{"formula": "calcite-type ScBO3", "xc": "DFT (r2SCAN)", "isotropic average of the static dielectric tensor": 12.6, "mean energy ⟨ħω⟩ of the polar phonon modes [meV]": 83, "mean energy of the phonon modes ⟨E_ph⟩ [meV]": 67}